Calculated properties

At the r2SCAN level, SrZn2Al5 (space group Immm, No. 71) shows an electrons per atom (filled shells, Zn 3d) of 9.9, a band centre from the Fermi level (filled shells, Zn 3d) of -8.34 eV, an electrons per atom (filled shells, Al 3p) of 2.5 and a band centre from the Fermi level (filled shells, Al 3p) of -3.92 eV.
At the r2SCAN level, Ba2EuCu3O7 (space group Pmmm, No. 47) shows an electrons per atom (filled shells, Ba 5p) of 5.9, a band centre from the Fermi level (filled shells, Ba 5p) of -10.85 eV, an electrons per atom (filled shells, Eu 5d) of 1.2, a band centre from the Fermi level (filled shells, Eu 5d) of -3.59 eV, an electrons per atom (filled shells, Eu 4f) of 6.3 and a band centre from the Fermi level (filled shells, Eu 4f) of -1.19 eV.
According to r²SCAN+U, PbCoOsO6 (space group P312, No. 149) has an electrons per atom (filled shells, Os 5d) of 4.9, a band centre from the valence band top (filled shells, Os 5d) of -5.70 eV, an electrons per atom (filled shells, O 2p) of 4.8 and a band centre from the valence band top (filled shells, O 2p) of -4.04 eV.
At the r2SCAN level, Ca3PaPu2N6 (space group C2/m, No. 12) shows an electrons per atom (filled shells, Pu 5f) of 5.0, a band centre from the Fermi level (filled shells, Pu 5f) of -1.45 eV, an electrons per atom (filled shells, N 2p) of 4.1 and a band centre from the Fermi level (filled shells, N 2p) of -2.96 eV.
According to r2SCAN, ZrPd4Zn2In (space group P4/mmm) has an electrons per atom (filled shells, Zr 4d) of 3.0, a band centre from the Fermi level (filled shells, Zr 4d) of -2.96 eV, an electrons per atom (filled shells, Pd 4d) of 9.4, a band centre from the Fermi level (filled shells, Pd 4d) of -3.59 eV, an electrons per atom (filled shells, Zn 3d) of 10 and a band centre from the Fermi level (filled shells, Zn 3d) of -7.50 eV.
At the r²SCAN+rVV10 level, SrPbSnBr6 (space group P42nm) shows an electrons per atom (filled shells, Pb 6s) of 2.0, a band centre from the valence band top (filled shells, Pb 6s) of -6.99 eV, an electrons per atom (filled shells, Pb 6p) of 1.3, an electrons per atom (filled shells, Sn 5s) of 2.0, a band centre from the valence band top (filled shells, Sn 5s) of -4.94 eV and an electrons per atom (filled shells, Sn 5p) of 1.4.
According to r2SCAN, La10GaSi5 (space group C2, No. 5) has an electrons per atom (filled shells, Ga 4p) of 2.1, a band centre from the Fermi level (filled shells, Ga 4p) of -1.46 eV, an electrons per atom (filled shells, Si 3p) of 2.9 and a band centre from the Fermi level (filled shells, Si 3p) of -1.99 eV.
At the r2SCAN level, Zr2RhZn (space group P4/mmm, No. 123) shows an electrons per atom (filled shells, Zr 4d) of 3.2, a band centre from the Fermi level (filled shells, Zr 4d) of -2.32 eV, an electrons per atom (filled shells, Rh 4d) of 8.3, a band centre from the Fermi level (filled shells, Rh 4d) of -3.10 eV, an electrons per atom (filled shells, Zn 3d) of 9.9 and a band centre from the Fermi level (filled shells, Zn 3d) of -7.53 eV.
According to r2SCAN, Mg2In2Ga15 (space group R-3m, No. 166) has an electrons per atom (filled shells, In 5s) of 1.3, a band centre from the Fermi level (filled shells, In 5s) of -4.07 eV, an electrons per atom (filled shells, In 5p) of 1.4, a band centre from the Fermi level (filled shells, In 5p) of -3.64 eV, an electrons per atom (filled shells, Ga 4s) of 1.2 and a band centre from the Fermi level (filled shells, Ga 4s) of -5.79 eV.
At the r2SCAN level, Nb4AuB2S (space group P-6m2, No. 187) shows an electrons per atom (filled shells, Nb 4d) of 4.1, a band centre from the Fermi level (filled shells, Nb 4d) of -3.07 eV, an electrons per atom (filled shells, Au 5d) of 9.5, a band centre from the Fermi level (filled shells, Au 5d) of -4.74 eV, an electrons per atom (filled shells, B 2p) of 2.4 and a band centre from the Fermi level (filled shells, B 2p) of -3.12 eV.
According to r2SCAN, BaTh(PO4)2 (space group C2/c) has an electrons per atom (filled shells, Ba 5p) of 6.0, a band centre from the valence band top (filled shells, Ba 5p) of -10.16 eV, an electrons per atom (filled shells, Th 6d) of 1.3, a band centre from the valence band top (filled shells, Th 6d) of -3.53 eV, an electrons per atom (filled shells, Th 5f) of 0.6 and a band centre from the valence band top (filled shells, Th 5f) of -2.08 eV.
According to r2SCAN, TaMn12 (space group Fmm2, No. 42) has an electrons per atom (filled shells, Ta 5d) of 4.2, a band centre from the Fermi level (filled shells, Ta 5d) of -1.98 eV, an electrons per atom (filled shells, Mn 3d) of 5.7 and a band centre from the Fermi level (filled shells, Mn 3d) of -3.01 eV.
At the r2SCAN level, SrLaAgIn (space group F-43m, No. 216) shows an electrons per atom (filled shells, In 5s) of 1.4, a band centre from the Fermi level (filled shells, In 5s) of -5.21 eV, an electrons per atom (filled shells, In 5p) of 2.7 and a band centre from the Fermi level (filled shells, In 5p) of -1.04 eV.
According to r2SCAN, Zr20Ge13 (space group P2/m) has an electrons per atom (filled shells, Zr 4d) of 3.1, a band centre from the Fermi level (filled shells, Zr 4d) of -1.85 eV, an electrons per atom (filled shells, Ge 4s) of 1.3, a band centre from the Fermi level (filled shells, Ge 4s) of -8.83 eV, an electrons per atom (filled shells, Ge 4p) of 3.0 and a band centre from the Fermi level (filled shells, Ge 4p) of -2.74 eV.
At the r2SCAN level, LaSc2Ag2Sn2 (space group R-3m, No. 166) shows an electrons per atom (filled shells, La 5d) of 2.2, a band centre from the Fermi level (filled shells, La 5d) of -2.06 eV, an electrons per atom (filled shells, La 4f) of 0.1, a band centre from the Fermi level (filled shells, La 4f) of -1.70 eV, an electrons per atom (filled shells, Sc 3d) of 1.9 and a band centre from the Fermi level (filled shells, Sc 3d) of -2.19 eV.
According to r²SCAN+U, Cu2AsPO7 (space group Cm) has an electrons per atom (filled shells, Cu 3d) of 9.2, a band centre from the valence band top (filled shells, Cu 3d) of -2.98 eV, an electrons per atom (filled shells, As 4s) of 0.5, a band centre from the valence band top (filled shells, As 4s) of -9.27 eV, an electrons per atom (filled shells, As 4p) of 1.2 and a band centre from the valence band top (filled shells, As 4p) of -5.38 eV.